4H-carborundum (No. 186), point defect Ir_Si, lowest formation energy configuration for each q; HSE06 (remark: not checked against measurements); P_min (q = -1, E_F at VBM), lowest principal value of the elastic dipole tensor P_ij (P > 0 for expansion): 3.9 eV; intermediate principal double-force moment of the defect (elastic dipole, positive = expansive), charge -1, Fermi level at the top of the valence band: 10.4 eV; P_max(q = -1, E_F = E_VBM), largest eigenvalue of the elastic dipole tensor (positive = expansion): 15.2 eV
c-elemental silicon, V_Si-H_i associate, lowest formation energy configuration for each q; DD-r2SCAN; lowest principal elastic dipole moment at charge 0 (positive sign: defect expands the lattice): -17.7 eV; median of the three elastic dipole tensor eigenvalues for the defect with charge 0 (positive when the crystal tends to expand): -1.4 eV; elastic dipole tensor, max. principal value (q = 0, > 0 for expansion): 3.5 eV
monoclinic gallia, point defect C_O, lowest formation energy configuration for each q; r²SCAN (remark: the supercell may bias an open shell's anisotropy; not checked against measurements); P_min (q = -1, E_F at VBM), lowest principal value of the elastic dipole tensor P_ij (P > 0 for expansion): 3.1 eV; intermediate principal double-force moment of the defect (elastic dipole, positive = expansive), charge -1, Fermi level at the top of the valence band: 6.9 eV; P_max(q = -1, E_F = E_VBM), largest eigenvalue of the elastic dipole tensor (positive = expansion): 10.4 eV
wurtzite ZnO (P63mc), In on Zn's site next to a vacancy of Zn, in the lowest form on its migration path; r²SCAN (remark: a rival form or path lies close; not checked against measurements); P_min (q = -1, E_F at VBM), lowest principal value of the elastic dipole tensor P_ij (P > 0 for expansion): -2.0 eV; intermediate principal double-force moment of the defect (elastic dipole, positive = expansive), charge -1, Fermi level at the top of the valence band: 5.5 eV; P_max(q = -1, E_F = E_VBM), largest eigenvalue of the elastic dipole tensor (positive = expansion): 5.7 eV